DFT results

compound & case & method & result \\
\hline
gas-phase protolysis Pt(CH3)3Cp + HBr → Pt(CH3)3Br + CpH & - & ωB97X-D3(BJ) & first reactant's reacting Pt–C bond length 2.32 Å; MBO of the reacting Pt–C bond in reactant 1 1.37; atomic charge of Pt in the first reactant from Hirshfeld population analysis 0.49 e; H–Br bond length (reacting bond, second reactant) 1.42 Å; Mayer bond order of the reacting H-Br bond in the second reactant 0.99 \\
gas-phase protonolysis TS for Pt(CH₃)Cl(CO)₂ + HCl → PtCl₂(CO)₂ + CH₄ & along the singlet reaction coordinate & ωB97X-D3(BJ) & length of the Pt-C bond being cleaved 2.26 Å; MBO(Pt–C) for the breaking bond 0.49; length of the H-Cl bond being cleaved 1.78 Å; MBO(H–Cl) for the breaking bond 0.39; forming Pt–Cl bond length 2.93 Å; Pt–Cl Mayer bond order (forming bond) 0.19 \\
transition state of the gas-phase protolysis Pt(CH3)(cod)I + HI → Pt(cod)I2 + CH4 & singlet path; cod: 1,5-cyclooctadiene & ωB97X-D3(BJ) & length of the Pt-C bond being cleaved 2.20 Å; MBO(Pt–C) for the breaking bond 0.62; length of the H-I bond being cleaved 1.96 Å; MBO(H–I) for the breaking bond 0.49; forming Pt–I bond length 3.11 Å; Pt–I Mayer bond order (forming bond) 0.29 \\
the gas-phase ligand exchange Pt(CH3)Cl(CO)2 + Al(CH3)3 → Pt(CH3)2(CO)2 + Al(CH3)2Cl & - & ωB97X-D3(BJ) & length of the new platinum–carbon bond in the first reaction product 2.09 Å; MBO(Pt–C) for the new bond in the first product 0.88; first product's Hirshfeld charge on platinum 0.27 e; length of the newly formed Al–Cl bond in the second product 2.11 Å; MBO of the newly formed Al–Cl bond in product 2 1.14; Hirshfeld partial charge q(Al) in the second product 0.58 e \\